First-principles data

- 4H-silicon carbide, silicon-site magnesium neighboring silicon-site magnesium, 4H polytype, charge -1, spin 3/2, on the hexagonal site of Si and the quasi-cubic site of Si, about C1 symmetry, nucleus: C with 3 Si at 1.85 to 1.86 Å and 1 Mg at 2.15 Å, 3.49 Å from the atom with the most spin: r²SCAN on HSE06 geometries (remark: in a test radical the isotropic part was over 25% off the all-electron value) ¹³C isotropic hyperfine parameter a_iso 22.2 MHz, dipolar part of the ¹³C hyperfine interaction, (A∥ − A_iso)/2 14.5 MHz
- diamond (carbon), aluminum on a lattice site neighboring aluminum on a lattice site, charge +1, spin 1/2, about Cs symmetry, nucleus: C with 4 C at 1.53 to 1.56 Å, 2.4 Å from the atom with the most spin: PBEsol on HSE06 geometries ¹³C isotropic hyperfine parameter a_iso 11.3 MHz, dipolar part of the ¹³C hyperfine interaction, (A∥ − A_iso)/2 3.87 MHz, Voronoi atomic spin population ρ 0.027 electrons